DFT results

Formula & Method & Remark & Highest occupied level relative to the bulk valence band maximum [eV] & Lowest empty level relative to the bulk conduction band minimum [eV] \\
\hline
rutile SnO$_2$ STGB with boundary plane (302) and tilt axis [010] & r2SCAN & from thin grains and few k-points, so it can be tenths of an eV off; the two grains' band edges are offset, which narrows the gap; a lower structure may exist & 0.05 & -0.06 \\
the Σ3 (110) twist grain boundary in rock-salt MgO & r2SCAN & from thin grains and few k-points, so it can be tenths of an eV off; the two grains' band edges are offset, which narrows the gap & 0.27 & -1.69 \\
m-HfO$_2$ (122) twin boundary & r2SCAN & from thin grains and few k-points, so it can be tenths of an eV off & 0.06 & 0.03 \\
m-ZrO$_2$ (011) twin boundary & r2SCAN & from thin grains and few k-points, so it can be tenths of an eV off; the two grains' band edges are offset, which narrows the gap; may depend on the cell's size & 0.07 & 0.18 \\
Σ11 (113)[1-10] symmetric tilt grain boundary in diamond-cubic Si & r2SCAN & from thin grains and few k-points, so it can be tenths of an eV off & -0.08 & 0.12 \\
the Σ3 (55-7)/(-1-13)[1-10] asymmetric tilt grain boundary in diamond-cubic Ge & r2SCAN & from thin grains and few k-points, so it can be tenths of an eV off; the two grains' band edges are offset, which narrows the gap; a lower structure may exist; may depend on the cell's size & -0.13 & -0.06 \\
Σ17 (223)[1-10] symmetric tilt grain boundary in diamond-structure carbon & r2SCAN & from thin grains and few k-points, so it can be tenths of an eV off; a lower structure may exist & -0.27 & -0.22 \\
(211) twin boundary in rutile TiO2 & PBEsol & from thin grains and few k-points, so it can be tenths of an eV off; may depend on the cell's size & -0.06 & 0.09 \\